Task: estimate the optB88-vdW//rev-vdW-DF2 result for IrO2 (P42/mnm) (remark: not checked against measurements).
Answer: Gf at 200 °C vs. solid Ir and O2 gas at 1 bar (harmonic) -0.688 eV/atom, Gf at 300 °C vs. solid Ir and O2 gas at 1 bar (harmonic) -0.622 eV/atom and Gf at 400 °C vs. solid Ir and O2 gas at 1 bar (harmonic) -0.557 eV/atom

Task: estimate the ωB97X-D3(BJ) result for gaseous MoOF3 (name: trifluorooxomolybdenum).
Answer: lowest Hirshfeld atomic spin density among the F atoms 0.03 and highest Hirshfeld-partitioned spin population at a single F center 0.08

Q: What does DFT-r2SCAN give for the N–C complex (N_O–C_Al) in alpha-Al2O3 (R-3c, No. 167) (charge 0, C1 symmetry, local vibrational mode: the 3rd highest of 3) (remark: its lab check passed, but had no case like this)?
A: The harmonic vibrational wavenumber is 988 cm-1, the harmonic vibrational frequency with the defect's ¹⁴N replaced by ¹⁵N is 977 cm-1 and the harmonic frequency with ¹³C substituted for ¹²C at the defect C atom is 983 cm-1.

Task: estimate the HSE06//r2SCAN+rVV10 result for the removal of one surface atom as GaBr3(g) on GaN(0001), with OH on three in four of the top Ga atoms and H2O on the rest, after replacing 2.9 OH per nm² by Br (1.05 nm² cell) (remark: not checked against measurements; a rebuilt layer, which a real surface needn't reach; an upper bound; the polar slab has an unscreened field; the starting surface has a lower form).
Answer: E_removal (easiest site found, any ligands from the surface) 4.55 eV

Q: What does PBE0-D3(BJ) on r2SCAN+rVV10 geometries give for the reaction Si-O + HF → Si-F + H-O of one molecule with one Si-O bond in H-containing amorphous SiOCN (11 at.% H, simulated as Si40O40N18C10H14) (at one 1.63 Å bond picked for a low transition state, with the attacked Si bonded to 4 O, and the leaving O to 2 Si at an angle of 144° to the bond) (remark: the same calculation in r2SCAN+rVV10 missed its lab check on reaction energies; the glass is a bond-switching model)?
A: The reaction energy relative to the gas-phase molecule and the pristine glass (negative = exothermic) is -1.16 eV.

Task: estimate the harmonic transition-state theory on RPBE//rev-vdW-DF2 result for the formation of MoO2(HBr)(NH)Br* from MoO2(NH2)Br2* on the Mo/N-terminated (001) surface of β-Mo2N.
Answer: log10(kf/s⁻¹) at 200 °C -1.5, log10(kf/s⁻¹) at 300 °C 1.1, log10(kf/s⁻¹) at 400 °C 3.0 and log10 of the reverse rate constant in s⁻¹ at 300 °C 12.2

Q: What does ωB97M-V//PBE0-D3(BJ) give for the gas-phase reaction BMe2(NMe2) → BMe2 + NMe2 (remark: not checked against measurements)?
A: The reaction enthalpy for bond cleavage at 298 K is 519.6 kJ/mol, the ΔrG (298 K, 1 bar) is 460 kJ/mol, the ΔrG (500 K, 1 bar) is 420 kJ/mol and the ΔrG (700 K, 1 bar) is 380 kJ/mol.

Task: estimate the r2SCAN+rVV10 result for the chlorine-terminated (100) surface of Si0.5Ge0.5 in the 2×1 reconstruction, each dimer atom singly capped, following adsorption of 0.8 oxygen atoms per square nanometer (1.23 nm² cell) (remark: a rebuilt layer, which a real surface needn't reach; one random arrangement of the alloy).
Answer: mean net atomic charge (Bader) of added O with 2 Si neighbors -1.69 e and d_O-Si (avg.), added O bound to 2 Si 1.637 Å

Q: What does rev-vdW-DF2 give for the transition state of hydrogen in-diffusion at the (111) surface of iridium (the most weakly bound atom of an adsorbed layer of 15.5 H atoms/nm² (9 per cell), with the others left on the surface, between its most stable site on the surface and that up to 2.15 Å deep)?
A: The vertical position of H above the clean surface's outermost atoms is -0.50 Å, the closest hydrogen–iridium contact distance is 1.78 Å, the distance d_H–H to the nearest neighbouring H of the overlayer is 2.31 Å and the partial charge on H from Bader analysis is -0.06 e.

Task: estimate the DFT-HSE06 result for a vacancy of Zn next to interstitial H in InGaZnO4 (P2/m) (with its cations ordered, net spin 1 μB at charge 0 and 0 μB at charge -1) (remark: one charge is never the lowest (negative U); such values missed their lab check).
Answer: effective harmonic phonon energy of the q = 0 potential energy curve in the 0/-1 configuration coordinate diagram 22 meV, lattice relaxation energy in charge state -1, starting from the relaxed structure of charge state 0 1.50 eV, mean number of phonons emitted (Huang–Rhys factor) on relaxing in charge state -1 from the charge 0 geometry 44, effective harmonic phonon energy of the q = -1 potential energy curve in the 0/-1 configuration coordinate diagram 31 meV and emission FWHM at 0 K for electron capture in charge state 0 0.45 eV

Q: What does r2SCAN+rVV10 give for MgCp2 adsorbed on bare Ru(0001) (coverage 0.99 per nm², intact) (remark: partly dissociated, with a bond stretched by over 18%)?
A: The shortest bond length between an Mg atom of the adsorbate and an Ru atom of the surface is 2.59 Å, the shortest bond length between an C atom of the adsorbate and an Ru atom of the surface is 2.29 Å, the shortest bond length between an H atom of the adsorbate and an Ru atom of the surface is 1.87 Å, the largest change in Mg–C bond distance upon adsorption is 1.282 Å, the largest change in C–H bond distance upon adsorption is 0.071 Å and the maximum change in C–C bond length upon adsorption is 0.037 Å.

Task: estimate the RPBE//r2SCAN+rVV10 result for the etch step (*Ge)2(*GeH)GeH + HF(g) + H2O(g) → (*Ge)2GeHF + *GeH2 + H2O(g) (HF breaking the Ge-Ge dimer bond, with H2O as the proton's relay) on H-Ge(100) surface (2×1, 1 H on each dimer atom) (1.28 nm² cell) (remark: not checked against measurements).
Answer: ΔE_ads of the co-adsorbed reactant pair (negative if favorable) -0.22 eV, overall reaction energy (isolated reactants to isolated products) 0.00 eV, ΔE (separated reactants → adsorbed products) 0.00 eV and E_des of the gaseous product 0.00 eV